Computed values

Compound, Space group, System, Functional, Remark, E_vac − E_CBM [eV], lab value
PbCrO4, P21/c, "(001) surface, 3.5 Å film", PBEsol, doubtful, 4.88, -
cubic indium mononitride (110) surface, -, slab thickness = 3.6 Å, RPBE, -, 4.12, InN (P63mc): electron affinity = 5.8 eV (approximate)
herzenbergite (stannous sulfide), -, "(110) facet, slab thickness = 7.6 Å", LDA, -, 4.36, "SnS (Pnma): electron affinity = 3.65 eV (single crystal, 300 K, XPS and IPES)"
YVO4, I41/amd, "(110) surface, 5.0 Å film", PBEsol, -, 4.45, -
Ge2STe, Cm, "(010) surface, 8.0 Å film", PBEsol, -, 4.12, -
lanthanum lutetium oxide (LaLuO3), "P3m1, #156", "(11-20) facet, slab thickness = 7.5 Å", SCAN, -, 1.07, -
w-BN, P63mc, "(11-20) surface, 3.8 Å film", PBE, -, 4.03, "BN (cubic, F-43m): electron affinity = -0.3 eV"
YTaO4, P21, "(100) surface, 10.3 Å film", RPBE, -, 3.31, -
ScInAlN3 (11-20) surface, "P3m1, #156", slab thickness = 6.2 Å, PBEsol, -, 4.14, -
Hf3SnS6Se2, -, 2D sheet, SCAN, -, 6.06, -
ordered PbSe0.25S0.75, -, 2D sheet, LDA, doubtful, 4.48, -
beta-GaSe, P63/mmc, "sheet, 4 layers", rev-vdW-DF2, -, 4.38, GaSe (phase not stated): electron affinity = 3.35 eV
BiSbS3, Cm, "sheet, 1 layer", HSE06@PBE, doubtful, 4.77, -
orthorhombic zinc(II) chloride (100) surface, -, slab thickness = 9.6 Å, PBE0@PBE, -, 3.06, -
Hg2SSe, P3m1, "(11-20) surface, 8.5 Å film", PBE, -, 4.59, -
wurtzite GaAs, P63mc, "(10-10) surface, 3.4 Å film", LDA, -, 3.75, GaAs (F-43m): electron affinity = 4.07 eV (p-type)
ScGaMgO4 (11-20) surface, "R3m, #160", slab thickness = 5.0 Å, revTPSS, -, 2.50, -
BiSbSeTe2, -, sheet, HSE06, -, 4.45, -
WSSe, "P-3m1, #164", "2D sheet, 1-layer", LDA, doubtful, 4.33, -
monoclinic lanthanum orthotantalate (001) surface, "P21/c, #14", slab thickness = 11.5 Å, PBE, -, 1.65, -
CsKSnCl6, F-43m, "(110) surface, 7.4 Å film", HSE06@PBE, -, 4.13, -
W2MoS6, "Cm, #8", "2D sheet, 2L", PBE+D3(BJ), doubtful, 4.04, -
half-Heusler ScNiSb (110) surface, -, slab thickness = 10.7 Å, r²SCAN, -, 3.83, -
titanium(IV) oxide (TiO2), "Pnma, #62", "(001) facet, slab thickness = 13.5 Å", PBEsol, -, 3.99, TiO2 (phase not stated): electron affinity = 4.1 eV (from conduction band minimum versus vacuum)
MgHgZnS3, P3m1, "(11-20) surface, 4.0 Å film", PBE, -, 3.33, -
GaS, R-3m, "sheet, 2 layers", PBE+D3(BJ), -, 3.96, -
arsenic (As), "Cmce, #64", "2D sheet, 3L", r²SCAN+rVV10, -, 4.16, -
c-elemental silicon (111) surface, -, "hydrogen-terminated film, 12.6 Å thick", PBE, -, 3.78, -
ZnSiN2, P3m1, "(11-20) surface, 4.6 Å film", optB88-vdW, -, 4.74, -
ferruccite (NaBF4), Cmcm, "(001) surface, 13.8 Å film", PBEsol, -, 1.34, -
zinc-blende indium monophosphide (110) surface, -, slab thickness = 18.7 Å, PBE+D4, -, 4.28, "electron affinity = 4.38 eV (single crystal, (110) face, photoelectric threshold minus gap)"
ordered Ga0.5Al0.5As (11-20) surface, "P3m1, #156", slab thickness = 10.0 Å, PBEsol, -, 4.04, -